Simulation summary

Task: estimate the MACE-MPA-0+D3(BJ) (machine-learned potential) result for Ca₃YNP₂ in Immm.
Answer: Hill-averaged shear modulus GH 46.19 GPa, modulus of elasticity (Hill average) 113.5 GPa, Poisson's ratio (Hill) 0.228, isotropic aggregate VP 6.464 km/s, S-wave velocity of the polycrystalline material 3.836 km/s and Debye temperature from elastic constants 454.5 K

Q: What does MACE-MPA-0+D3(BJ) (machine-learned potential) give for ZrSn₂S₃Se₃ in Cm?
A: The Hill-averaged shear modulus GH is 19.97 GPa, the modulus of elasticity (Hill average) is 50.00 GPa and the Poisson's ratio (Hill) is 0.252.